First-principles data

At the r²SCAN-D4/SMD//B3LYP-D4 with no outer waters level, the aqueous conversion of [Co(NH2OH)3(H2O)3]²⁺ (octahedral, quartet, ligand bound by 1 O on N and 2 amine N, protonated at O on N ×2 and amine N) to [Co(NH2OH)3(H2O)3]²⁺ (octahedral, doublet, ligand bound by 3 amine N, protonated at O on N ×3) (ligand, in any protonation state: hydroxylamine) (remark: not checked against measurements) shows a standard Gibbs energy change at 25 °C of 18.8 kJ/mol.
According to rev-vdW-DF2, an isolated Ag adatom on the bare GaAs(110) surface (remark: the same calculation in r2SCAN+rVV10 missed its lab check on metal adatoms) has an adsorption energy from the free atom (negative if bound) of -1.616 eV.
According to r²SCAN ΔSCF on r²SCAN+rVV10 geometries, a Sb atom (in BrHOSb; bonded to O and Br, and to O of the surface) of the adsorbed product of the step O-SbBr2* + H2O → O-SbBr(OH)* + HBr (earlier: SbBr3 binds at O-H and loses Br as HBr) on hydroxylated α-cristobalite SiO2(101) (single silanols, 4.9 OH/nm²) (surface coverage 0.61 nm⁻²) (remark: not checked against measurements; the product may have lower forms) has an initial-state part of the Sb 3d5/2 shift (relative to Sb bonded to 3 Br in gaseous SbBr3) of 0.04 eV.
At the r²SCAN on HSE06 geometries level, the magnesium-magnesium pair (Mg_Si–Mg_Si) in 4H-CSi (4H polytype, charge 0, spin 2, on the hexagonal site of Si and the quasi-cubic site of Si, about C1 symmetry, nucleus: Si with 4 C at 1.82 to 1.89 Å, 1.82 Å from the atom with the most spin) (remark: a state with opposed spins is lower; the ground state is unsure) shows a net spin on the atom (in its Voronoi cell) of 0.010 electrons.